First-principles data

We ran r²SCAN molecular dynamics on the recoil ejection of SiCl from the surface of H-capped Si(111) (one H per first-layer Si) functionalized with 2.6 Cl per nm² by displacement of H (SiCl group with 3 Si–Si bonds to the solid and its Si at 2.08 Å below the outermost atom, launched as a whole with 9.603 eV along the outward normal, 1.15 nm² surface cell, T = 0 K, single trajectory) and found that its sphere-integrated magnetic moment on the SiCl fragment after 9.69 fs is 0.00 μ_B, its sphere-integrated magnetic moment on the SiCl fragment after 20.19 fs is 0.00 μ_B, its sphere-integrated magnetic moment on the SiCl fragment after 33.98 fs is 0.00 μ_B, its sphere-integrated magnetic moment on the SiCl fragment after 49.37 fs is 0.16 μ_B, its sphere-integrated magnetic moment on the SiCl fragment after 69.17 fs is 0.12 μ_B and its sphere-integrated magnetic moment on the SiCl fragment after 93.37 fs is 0.23 μ_B.
We ran r²SCAN molecular dynamics on the recoil ejection of SiCl from the surface of Si0.5Ge0.5(100)-(2×1), with one Cl on each dimer atom (kick along the outward normal to the group SiCl as a whole, which has 3 Si-Ge bonds to the surface and whose Si lies 2.03 Å below the highest atom, 1.22 nm² cell at 0 K, one trajectory after a recoil of 7.69 eV) and found that its sphere-integrated magnetic moment on the SiCl fragment after 125.2 fs is 0.20 μ_B, its sphere-integrated magnetic moment on the SiCl fragment after 150.55 fs is 0.19 μ_B and its sphere-integrated magnetic moment on the SiCl fragment after 179.85 fs is 0.25 μ_B.